{"compound": "tetragonal In₂Al₂P₃As", "space_group": "#115", "system": "+3% axial strain along [110] at fixed cross-section", "method": "PBEsol", "softest optical mode frequency at q = 0 (negative if unstable) [cm-1]": 51.60}
{"compound": "rhombohedral Li₄NCl", "space_group": "#166", "system": "+1% equibiaxial strain in (0001), other strain components zero", "method": "rev-vdW-DF2", "remark": "doubtful", "direction-averaged hole mass mh (harmonic mean) [m_e]": 0.959}